Simulation summary

clean amorphous HfO2, reaction Ru(tmm)(CO)3 → RuC7H6O3* (in which its C bonds to the surface's O; Ru(tmm)(CO)3 = tricarbonyl(trimethylenemethane)ruthenium), supercell area 1.19 nm², p_gas = 10 Pa / transition-state theory on r2SCAN+rVV10 (remark: this method missed its lab check on sticking probabilities; one patch of a glass that a learned potential made) / log kb (base 10, backward reaction, s⁻¹) at 250 °C: 7.8
0.50 ML O/Mo(110) in the (2×1) phase (3-fold hollow sites), reaction MoCl5 → MoCl4* + Cl* at a full inhibitor layer of butanethiol (bound by BuSH → C4H9S* + ½ H2; 5.0 per nm²), less one molecule per cell,, supercell area 1.82 nm², p_gas = 10 Pa / transition-state theory on optB88-vdW//r2SCAN+rVV10 (remark: not checked against measurements; a product has no bond to the surface, and might desorb; an unconfirmed saddle; each molecule is taken to wait as the bound ion; the reference layer relaxed to a lower form; with estimated vibrations) / log kb (base 10, backward reaction, s⁻¹) at 400 °C: 11.6
bare Ru(0001) surface, reaction Ru(cymene)(chd) → C16H21Ru* + H* (by C-H scission; Ru(cymene)(chd) = (1,3-cyclohexadiene)(p-cymene)ruthenium) at a full inhibitor layer of bis(dimethylamino)dimethylsilane (bound by SiMe2(NMe2)2 → SiC6H17N2* + ½ H2; 1.9 per nm²), less one molecule per cell,, supercell area 1.57 nm², p_gas = 10 Pa / transition-state theory on r2SCAN+rVV10 (remark: not checked against measurements; a spectator ligand has slipped on or left its metal; from a constrained structure, not a true saddle; the top may be a constrained point on the way into the layer; with estimated vibrations) / log kb (base 10, backward reaction, s⁻¹) at 250 °C: 1.2
bare W(110), reaction [C4H9S]* + WF6 → F* + [C4H9S]WF5* at a full inhibitor layer of butanethiol (bound by BuSH → C4H9S* + ½ H2; 6.1 per nm²), 1.48 nm² cell, gas at 10 Pa / transition-state theory on optB88-vdW//r2SCAN+rVV10 (remark: not checked against measurements; a higher saddle may lie on the way; an inhibitor lifts off the surface, over an unknown barrier; from a constrained structure, not a true saddle; includes a rearrangement of the surface; the top may be a constrained point on the way into the layer; with estimated vibrations) / log kb (base 10, backward reaction, s⁻¹) at 400 °C: 6.2